r2SCAN gives the epsilon-Cu₃Sn(001) surface (space group Pmmn, no. 59) a work function φ of 4.57 eV.
r2SCAN gives the ZrAuIn(210) surface (space group F-43m, no. 216) a work function φ of 4.04 eV.
r2SCAN predicts that the Fe₃Al₂Ge(10-12) surface (space group P-3m1, no. 164) has a work function φ of 4.41 eV.
r2SCAN gives the Ca₅Al₂(021) surface (space group Ibam, no. 72) a work function φ of 3.01 eV.
r2SCAN gives the (110) surface of Mn2VGe (space group Fm-3m) a work function φ of 4.42 eV.
r2SCAN gives the (11-20) surface of Fe3CoGa (space group R-3m) a work function φ of 4.67 eV.
r2SCAN gives the (110) surface of cesium hexafluorocobaltate(IV) (Cs₂CoF₆) (space group Fm-3m, no. 225) (treated as non-magnetic) a work function φ of 7.23 eV.
r2SCAN predicts that the Fe₅Si(10-13) surface (space group P-3m1, no. 164) has a work function φ of 4.05 eV.
r2SCAN predicts that the Mn₃Pd₅Sn₂(01-12) surface (space group R-3m, no. 166) has a work function φ of 4.15 eV.
r2SCAN predicts that the Fe₅Si₃(10-11) surface (space group P6₃/mcm, no. 193) has a work function φ of 4.54 eV.
r2SCAN predicts that the KAg₉Al₂(210) surface (space group I4₁/amd, no. 141) has a work function φ of 3.90 eV.
r2SCAN predicts that the Pt₂HfSi(211) surface (space group Pnma, no. 62) has a work function φ of 4.51 eV.
r2SCAN predicts that the Sc₄PdZn₃(104) surface (space group P4/mmm, no. 123) has a work function φ of 3.83 eV.
r2SCAN gives the Sc₄Ir₃(11-20) surface (space group R-3, no. 148) a work function φ of 3.06 eV.
r2SCAN gives the B2 MnZn(210) surface a work function φ of 4.20 eV.
PBEsol predicts that the Hf₅CuSn₃(0001) surface (space group P6₃/mcm, no. 193) has a work function φ of 3.68 eV.